Computed values

compound; space group; functional; result
Sc3Rh5; #65; r2SCAN; "n(Sc 3d) per atom summed over filled states 1.8; EF-referenced center of mass of the occupied Sc 3d partial DOS -2.44 eV; n(Rh 4d) per atom summed over filled states 8.4; EF-referenced center of mass of the occupied Rh 4d partial DOS -2.40 eV"
MnO(PO4); C2/c; r²SCAN+U; "hole effective mass along b 5.4 m₀; effective mass of holes in a direction inclined at 10° to [10−1] 6.9 m₀; effective mass of holes in a direction inclined at 10° to [101] 8.1 m₀"
C13H14Cl2CoN2; Imm2; r²SCAN+rVV10; "minimum N–H interatomic distance 1.02 angstrom; minimum H–C interatomic distance 1.08 angstrom; minimum C–C interatomic distance 1.39 angstrom; minimum N–Co interatomic distance 2.04 angstrom; minimum Co–Cl interatomic distance 2.25 angstrom"
TlHoGeBr6; P312; r²SCAN+rVV10 shifted to the HSE06 gap; "RI at 589 nm (polarization ⊥ c) 2.18; refractive index nc at 589 nm 2.14"